DFT results

Calculations on Ca₃BPO₃ in P6₃/mmc, hexagonal with HSE06 yield a computed widest band gap in the vicinity of the Fermi level of 3.305 eV and a computed highest occupied to lowest unoccupied eigenvalue gap of 3.305 eV.